## AgIn5Rh4 (space group P4/m)
HSE06 results
calculated VBM–CBM gap: 0.00 eV

## Bi3F13Ti (space group Cmcm)
r²SCAN results
formation energy: -2.88 eV/atom

## N2Sc2Zr (space group R-3m), (0001) face
r2SCAN+rVV10 results
γ_surf: 1.50 J m-2

## PbSb2O6-type O6Sb2Sr (space group P-31m)
r2SCAN+rVV10 results
net spin moment: 0.00 μ_B/atom